Calculated properties

When a 5-atom Pt cluster on the bare m-HfO2(-111) surface (unreacted with the surface) is calculated with rev-vdW-DF2 (remark: the same calculation in r2SCAN+rVV10 missed its lab check; the flat form isn't level), the energy of the heaped or upright form less the flat-lying form is -0.65 eV. We ran HSE06-D3(BJ)//r2SCAN+rVV10 on the reaction C5H7O2* + H2 → Hacac + H* at a full inhibitor layer of acetylacetone (enol) (bound by Hacac + OH* → C5H7O2* + H2O; 3.6 per nm²) on a-Al2O3 with a surface OH coverage of 7.2 per nm² (1.11 nm² cell) (remark: r2SCAN+rVV10 missed its lab check on layers' densities and losses; one patch of a glass that a learned potential made; the slab has a lower form) and found that its activation barrier (from the adsorbed state) is 1.73 eV, its transition-state energy (relative to the separated reactants) is 1.57 eV, its reaction energy (from the separated reactants to the adsorbed products) is 1.56 eV, its reaction energy (from the separated reactants to the separated products) is 1.83 eV and its desorption energy of the gaseous product is 0.27 eV. When elemental silicon (space group No. 227) (under a constant hydrostatic pressure of 4 GPa, in tension along [111], other stresses relaxed, stress and strain counted from the hydrostatic state) is calculated with HSE06 on r2SCAN geometries (remark: on a coarse k-mesh that may miss the band edges), the band gap (at r2SCAN's highest stress) is 0.00 eV. We ran LAK on r2SCAN geometries on an O atom (bonded to 2 In and 2 Zn; 3.18 Å from the defect) at an O vacancy holding one H (charge +1; as H on metal; the missing O was bonded to 1 In, 1 Ga and 2 Zn; nearest metals Zn at 1.9 Å, In at 2.0 Å, Ga at 2.9 Å, Zn at 3.5 Å and Zn at 3.6 Å) in amorphous indium gallium zinc oxide with an atomic ratio of In:Ga:Zn = 5:1:6 (remark: such values missed their lab check; a learned potential made the glass; includes a lasting rearrangement of the glass; the sign means little, as η is near 1) and found that its quadrupole coupling C_Q of ¹⁷O is -1.40 MHz. When C in an interstitial site at the Si-terminated 3C-SiC(111)/Si-terminated CoSi2(111) coincidence boundary (one solute atom per 1.10 nm², matched at 9:13 surface cells, rotated by 13.9°, SiC strained by 1.5% and 1.5%) is calculated with r2SCAN (remark: this method missed its lab check; an idealized interface, with no sites tried inside the SiC), the Rice-Wang change in the work of separation per solute atom (negative if embrittling) (solute on the CoSi2 fracture surface) is 1.20 eV and the change in the work of separation per area (solute on the CoSi2 fracture surface) is 0.17 J/m². When single Au atom on unsupported graphene with a six-carbon hole (one ring) functionalized with H, one per rim atom on all 6 rim atoms (where it lands) is calculated with r2SCAN+rVV10, the Bader charge of Au is -0.09 e, the Hirshfeld moment of Au is 0.44 μB, the net spin moment is 1 μB and the shortest Au-C distance is 2.14 Å. We ran r2SCAN on an O atom (bonded to 3 In and 1 Zn; to 4 In without the defect; 3.62 Å from the defect) at interstitial H (charge +1; as a hydroxyl; nearest metals Zn at 2.4 Å, In at 2.7 Å, In at 2.7 Å, Zn at 2.8 Å and In at 2.9 Å) in amorphous In-Zn oxide (In:Zn = 2:1) (remark: not checked against measurements; a learned potential made the glass; includes a lasting rearrangement of the glass; without the cell's charged background, about 0.2 eV higher per unit of positive charge; with the core hole its sign may differ) and found that its initial-state O 1s binding-energy shift (relative to its element's mean in the defect-free film) is 0.04 eV and its initial-state O 1s binding-energy shift (relative to the same atom without the defect) is -0.15 eV. When wz-ZnO alloyed with Se at an anion fraction of 4.17% (stress-free, Zn48O46Se2 cell) is calculated with r2SCAN+rVV10, the mean Born effective charge of Zn (perpendicular to c) is 2.09 e, the mean Born effective charge of Zn (along c) is 2.17 e, the mean Born effective charge of O (perpendicular to c) is -2.13 e, the mean Born effective charge of O (along c) is -2.18 e, the mean Born effective charge of Se (perpendicular to c) is -1.31 e and the mean Born effective charge of Se (along c) is -1.86 e. When the reaction Hf(OiPr)4 → C12H27HfO4* + H* (by C-H scission; Hf(OiPr)4 = tetraisopropoxohafnium) at a full inhibitor layer of butanethiol (bound by BuSH → C4H9* + S* + ½ H2; 2.7 per nm²) on clean W(110) (1.48 nm² cell, gas at 10 Pa) is calculated with transition-state theory on r2SCAN+rVV10 (remark: not checked against measurements; an unconfirmed saddle; with estimated vibrations), the Arrhenius activation energy of the reaction from the adsorbed state (250 °C) is 1.22 eV, the log10 of the prefactor of the reaction from the adsorbed state in s⁻¹ (250 °C) is 9.6, the log10 of the rate constant of the reaction from the adsorbed state in s⁻¹ (250 °C) is -2.1, the log10 of the reverse rate constant in s⁻¹ (250 °C) is 0.7 and the log10 of the reaction probability per collision (250 °C) is -13.5. We ran r2SCAN ΔSCF on r2SCAN+rVV10 geometries on an O atom (in C8H10O2Ru; bonded to C, and to 3 Ta of the surface; one of 2 alike) of the adsorbed product of the step Ru(dmbd)(CO)3 → Ru(dmbd)(CO)2* + CO* (dmbd = 2,3-dimethylbutadiene) on clean Ta(110) (coverage 0.81 per nm²) (remark: not checked against measurements; the product may have lower forms) and found that its core-level O 1s binding-energy shift (relative to O bonded to C in gaseous Ru(dmbd)(CO)3, after adding the adsorbate-free surface's work function) is -2.14 eV, its initial-state part of the O 1s shift (relative to O bonded to C in gaseous Ru(dmbd)(CO)3, after adding the adsorbate-free surface's work function) is 0.91 eV and its final-state (screening) part of the O 1s shift (relative to O bonded to C in gaseous Ru(dmbd)(CO)3, after adding the adsorbate-free surface's work function) is -3.05 eV. When cyclo[CH(SiI3)CHCHCHCH]* on Ni-terminated δ-Ni2Si(100) (b < a < c setting) is calculated with detailed balance with unit sticking on r2SCAN+rVV10//rev-vdW-DF2 (remark: the same calculation in rev-vdW-DF2 missed its lab check on binding energies), the log10 of the desorption rate constant in s⁻¹ (200 °C) is -11.3, the log10 of the desorption rate constant in s⁻¹ (300 °C) is -5.9 and the log10 of the desorption rate constant in s⁻¹ (400 °C) is -2.2. When the (100) surface of CuAl (space group C2/m) (outer planes as cut: Cu/Cu/Al/Al at depths of 0.0/0.2/1.0/1.3 Å, axes: 12.1 × 4.1 × 6.9 Å) is calculated with optB88-vdW//rev-vdW-DF2 (remark: not checked against measurements), the work function is 4.42 eV. We ran r2SCAN+rVV10 on an isolated slab with 12 metal-atom layers built from bulk P21/c ZrO2 in the (110) orientation (bare) (remark: not checked against measurements) and found that its surface energy (mean of both faces) is 1.72 J/m², its energy relative to the bulk monoclinic (P21/c) phase is 344.0 meV per cation and its magnitude of the difference between its faces' vacuum levels is 0.00 eV. When a Cl atom (bonded to Mo; accepting an H bond from O; one of 3 alike) of intact adsorbed MoCl5 on O-terminated TiN(111) (1 ML of O on the sites of the next N layer, with H on one third of the O atoms) (coverage 1.08 per nm²) is calculated with r2SCAN ΔSCF on r2SCAN+rVV10 geometries (remark: not checked against measurements; an idealized termination; may be in another magnetic state; a bond of the surface opens), the core-level Cl 2p3/2 binding-energy shift (relative to Cl bonded to H in gaseous HCl, after adding the adsorbate-free surface's work function) is -6.32 eV, the initial-state part of the Cl 2p3/2 shift (relative to Cl bonded to H in gaseous HCl, after adding the adsorbate-free surface's work function) is -2.06 eV and the final-state (screening) part of the Cl 2p3/2 shift (relative to Cl bonded to H in gaseous HCl, after adding the adsorbate-free surface's work function) is -4.26 eV. We ran PBEsol (partly with r2SCAN force constants) + T-matrix and Boltzmann transport on the point defect Sc_C in cubic diamond (carbon) (charge +1, no free-carrier scattering, 1e20 defects/cm³) (remark: the same calculation in r2SCAN missed its lab check on dopants that give free carriers; rough, as its electronic state depends on the k-points; rough, as it relaxed to another structure than r2SCAN's; that move may be an artifact of one k-point; rough, as its distortion may be an artifact of one k-point) and found that its mean phonon-defect scattering rate (4 THz) is 2.7 ns⁻¹, its mean phonon-defect scattering rate (6 THz) is 88 ns⁻¹, its mean phonon-defect scattering rate (8 THz) is 180 ns⁻¹, its mean phonon-defect scattering rate (12 THz) is 130 ns⁻¹, its mean phonon-defect scattering rate (16 THz) is 190 ns⁻¹ and its mean phonon-defect scattering rate (24 THz) is 160 ns⁻¹. We ran HSE06 ΔSCF on r2SCAN+rVV10 geometries on a C atom (in C5H7O2; bonded to H and 2 C, and to Si of the surface) of reacted acetylacetone (enol) (split into C5H7O2 (on N and Si) and H (on N)) on bare β-Si3N4(0001) (coverage 0.67 per nm²) (remark: not checked against measurements; the surface is metastable, as it has a lower form; other products may be lower) and found that its core-level C 1s binding-energy shift (relative to C bonded to H and 2 C in gaseous Hacac) is -0.26 eV.